Simulation summary

1. Y adatom on W(110): r2SCAN+rVV10 (remark: this method missed its lab check on barriers) lowest hopping diffusion barrier 0.286 eV